Task: estimate the PET-MAD-S 1.6 (machine-learned potential) result for Si2TaZr (Pmn21, #31).
Answer: formation enthalpy -0.7 eV atom⁻¹

Task: estimate the DFT-PBEsol result for ordered TiMo0.5W0.5C (P3m1, #156) (1 + 1 superlattice).
Answer: DOS within ~0.4 eV of EF 0.535 states/eV per atom

Task: estimate the PW91 result for ordered CoNiGe0.5Si1.5 (Pm, #6) (remark: doubtful: it includes the strain energy of another functional's geometry).
Answer: formation enthalpy -0.4 eV atom⁻¹

Q: What does DFT-PBE give for HfTiH4 (P4/mmm) (1 + 1 superlattice)?
A: The DOS within ~0.4 eV of EF is 0.315 states/eV per atom.

Task: estimate the GLLB-SC result for ordered LiTa0.5Nb0.5O3 (R3, #146) (2 + 2 superlattice) (remark: doubtful).
Answer: hole effective mass (harmonic mean over directions) 2.982 m0

Q: What does PET-OMat-S (machine-learned potential) give for ordered In0.5Al0.5Sb (R3m, #160)?
A: The average volume per atom is 33 Å3/atom.

Task: estimate the HSE06@PBE result for a nanosheet of ordered In0.5Ga0.5S (two layers, parallel, S over a hollow).
Answer: calculated bandgap 2.3 eV

Task: estimate the DFT (LDA) result for ordered Si0.5Ge0.5Te0.5S1.5 (P2, #3) (2 + 2 superlattice) (remark: doubtful: it includes the strain energy of another functional's geometry).
Answer: formation enthalpy -0.4 eV atom⁻¹

Q: What does DFT (LDA) give for a nanosheet of ordered PtSe0.5Te0.5 (two layers, turned 180°, Se over Pt)?
A: The DOS within ~0.2 eV of EF is 0.531 states/eV per atom.

Task: estimate the DFT-PBEsol result for Co2Ni2PdPt (P3m1, #156) (2 + 2 superlattice).
Answer: calculated bandgap 0.0 eV

Task: estimate the SevenNet-0 (machine-learned potential) result for AgAuO4TlY (P3m1, #156) (1 + 1 superlattice).
Answer: compression modulus 93 GPa

Task: estimate the DFT-HSE06 result for a nanosheet of SeTe2Y2.
Answer: valence band maximum below the vacuum level 6.3 eV

Task: estimate the MACE-MPA-0 (machine-learned potential) result for AsCdMg2P (Pmm2, #25) (1 + 1 superlattice).
Answer: average volume per atom 21 Å3/atom

Q: What does PET-OMat-S (machine-learned potential) give for CuInNi (P3m1, #156)?
A: The formation enthalpy is 0.2 eV atom⁻¹.

Task: estimate the DFT-PBEsol result for Al2As2GaN2Sb (P3m1, #156) (2 + 2 superlattice).
Answer: average volume per atom 19 Å3/atom

Task: estimate the GLLB-SC result for a sheet of CdI2 (two layers, parallel, I over a deeper I).
Answer: calculated minimum direct band gap 3.844 eV

Q: What does PET-MAD-S 1.6+D3(BJ) (machine-learned potential) give for ordered InP0.5Sb0.5 (P-4m2, #115)?
A: The formation enthalpy is -0.2 eV atom⁻¹.

Task: estimate the PET-MAD-S 1.6+D3(BJ) (machine-learned potential) result for a nanosheet of BiSbTe3 (two layers, parallel, Te over a deeper Te).
Answer: interlayer binding energy of the bilayer 0.337 J/m^2

Task: estimate the PET-OMat-S (machine-learned potential) result for C2NbZr (P4/mmm, #123).
Answer: formation enthalpy -0.7 eV atom⁻¹

Task: estimate the DFT (LDA) result for a nanosheet of SeTeW (two layers, parallel, Te over Se) (remark: doubtful).
Answer: valence band maximum below the vacuum level 5.5 eV

Q: What does revPBE give for AsB4PSb2 (R3m, #160) (2 + 2 superlattice)?
A: The hole effective mass (harmonic mean over directions) is 0.242 m0.

Q: What does DFT-PBE give for Al2BiSbTi4 (Pmmm, #47) (1 + 1 superlattice)?
A: The DOS within ~0.4 eV of EF is 0.844 states/eV per atom.

Task: estimate the RPBE+D3 result for a nanosheet of AlCdInS4.
Answer: calculated minimum direct band gap 1.206 eV

Q: What does DFT-PBE give for zinc-blende gallium antimonide (F-43m, #216)?
A: The average volume per atom is 30 Å3/atom.

Task: estimate the DFT-PBE result for defect chalcopyrite mercury thiogallate.
Answer: effective mass of electrons 0.19 m0

Q: What does DFT (LDA) give for Au2PdPt (P-6m2, #187) (1 + 1 superlattice)?
A: The formation enthalpy is 0.0 eV atom⁻¹.

Q: What does PBE+D3(BJ) give for ordered MoTe0.5S0.5Se (R3m, #160) (1 + 1 superlattice)?
A: The hole effective mass (harmonic mean over directions) is 0.894 m0, the polycrystalline shear modulus in the Voigt-Reuss-Hill approximation is 39.98 GPa, the modulus of elasticity (Hill average) is 96.79 GPa, the C11 is 184.0 GPa, the C12 is 41.53 GPa and the C13 is 17.83 GPa.

Q: What does DFT (LDA) give for CuNi2Ge2 (Pmma)?
A: The calculated bandgap is 0.0 eV.

Q: What does WC give for ZrWN2 (P-6m2)?
A: The DOS within ~0.4 eV of EF is 0.405 states/eV per atom.

Task: estimate the RPBE result for ordered W0.5Mo0.5Co3 (P-6m2, #187) (remark: doubtful: it includes the strain energy of another functional's geometry).
Answer: formation enthalpy 0.0 eV atom⁻¹

Q: What does rev-vdW-DF2 give for a sheet of MgSiS3?
A: The DOS within ~0.2 eV of EF is 0.331 states/eV per atom.

Task: estimate the r2SCAN+D3(BJ) result for a nanosheet of tantalum disulfide (TaS2).
Answer: formation enthalpy -1.1 eV atom⁻¹